According to r2SCAN+DMFT at 600 K, paramagnetic, CuAgO2 [C2/m] (double counting: following, bands: r2scan, kelvin: 600) has a DMFT spectral gap in the paramagnetic state of 0.0 eV.